Computed values

formula	system	functional	remark	result
solution-phase reaction [Ge(OH)5]⁻ + C2H4O3 ⇌ [Ge(C2H2O3)(OH)3]⁻ + 2 H2O in water	ligand, in any protonation state: glycolate	r2SCAN-D4/SMD//B3LYP-D4 with 12 explicit outer waters	not checked against measurements, and ωB97M-V/SMD's mean absolute error on binding constants is 2.5 log units	log K at 25 °C 9.5
amorphous SiO2 with 4.1 OH per nm²	band of the bend of OH bonded to Si (the 3rd highest in wavenumber of 3 such; one mode per cell) at the reacting site before the step O-H* + O-Si(nPr)Cl2* → (O)2Si(nPr)Cl* + HCl (earlier: Si(nPr)Cl3 binds at O-H and loses Cl as HCl), 1.5 nm² cell	rev-vdW-DF2	such values missed their lab check in r2SCAN+rVV10; one small patch, and a learned potential made the glass	harmonic frequency 871 cm⁻¹
P21/c monoclinic phase of Hf0.5Zr0.5O2 with Sr dopants at 3.12% of cation sites and charge-neutralizing O vacancies at 1.56% of sites	in-plane lattice fixed to the polar phase's (001) plane at -1% biaxial strain, most stable orientation of this phase, one Zr16Hf15SrO63 special quasirandom structure	HSE06 on r2SCAN+rVV10 geometries	not checked against measurements	relative energy with respect to the ferroelectric Pca2_1 film -38.9 meV per formula unit
O vacancy near the interface of an amorphous SiO2 layer on a MoS2 monolayer	8.0 Å into the amorphous SiO2 from interface 1, total charge 0, reaction: Si-Si + H2O → Si-OH + H-Si	HISS	one path at one site in one model; may include a change elsewhere in the stack; not checked against measurements	initial-state energy relative to the isolated neutral site and gas-phase H2O 0.30 eV; apparent reaction barrier measured from the isolated neutral site and gaseous H2O 1.30 eV; energy change from the isolated neutral site and gaseous H2O to the final state -2.02 eV